Compound & Space group & Theory & Remark & Mean bond length at the Ba site for 5-fold coordination [Å] \\
\hline
barium metaplumbate & Imma & r2SCAN & doubtful: two programs disagree under PBEsol & 2.778 \\